Computed values

amorphous InGaZnO4 with 6.9 OH per nm², surface In atom (bonded to 5 O; 4.2 Å below the adsorbate-free surface's top heavy atom) beside reacted SiCl4 (split into Cl3Si (on O) and Cl (on Ga)), coverage 0.86 per nm² by HSE06 ΔSCF on r2SCAN+rVV10 geometries (remark: its lab check passed, but had no case like this; one small patch, and a learned potential made the glass; the surface is metastable, as it has a lower form; its calibration, in a metal, may not carry over; other products may be lower) → core-level In 3d5/2 binding energy (from the vacuum level of the adsorbate-free surface, calibrated to one measured line) 449.27 eV